DFT results

Calculations on an O atom (in OH; bonded to H, and to Ti of the surface; accepting an H bond from O) of reacted H2O2 (split into OH (on Ti) and OH (on Si and Ti)) on bare (001) surface of C54-TiSi$_2$ (coverage 0.64 per nm²) with r²SCAN ΔSCF on r²SCAN+rVV10 geometries (remark: its lab check passed, but had no case like this; the thin slab distorts; the surface is metastable, as it has a lower form; other products may be lower) yield an O 1s core-level binding energy (CLBE, Fermi-level reference, aligned to one measured peak) of 531.36 eV.

Calculations on breakdown of SiHN(CH$_3$)$_2$ already adsorbed on molybdenum (111) into N(CH$_3$)$_2$* and SiH* with r²SCAN+rVV10//rev-vdW-DF2 (remark: not checked against measurements) yield a reaction energy with each species adsorbed separately of -0.30 eV.

With r²SCAN+rVV10, we obtain for the reaction [C6H5N]H* + AlMe2(OiPr) → [C6H5N]AlMe(OiPr)* + CH4 (AlMe2(OiPr) = isopropoxodimethylaluminium) at a full inhibitor layer of aniline (bound by aniline + OH* → C6H6N* + H2O; 4.5 per nm²), less one molecule per cell, on a-Al$_2$O$_3$ with a surface OH coverage of 7.2 per nm² (1.11 nm² cell) (remark: not checked against measurements; one patch of a glass that a learned potential made; the slab has a lower form) a transition-state energy referenced to the reactants at infinite separation of -0.05 eV, a transition-state energy relative to the adsorbed state of 0.99 eV, a ΔE$_{rxn}$ (separated reactants → adsorbed products) of -1.33 eV and a reaction energy to the fully separated products, referenced to the separated reactants of -1.36 eV.

With LC-ωPBE-D3(BJ)/SMD//B3LYP-D4, we obtain for the aqueous cleavage of the Si-Cl bond of SiH(SiH3)2-Cl (a cluster model of silicon after a halogen's etch) by HF2⁻ (3 further explicit waters, etchant at 1 mol/L, associative path) (remark: this method missed its lab check; rough, as its top isn't a saddle) a Δ‡G at 25 °C (greatest increase from the reactants or any preceding local minimum) of 40.1 kJ/mol and a log10 of the Eyring rate constant per bond (s⁻¹) at 25 °C and 1 M etchant of 5.8.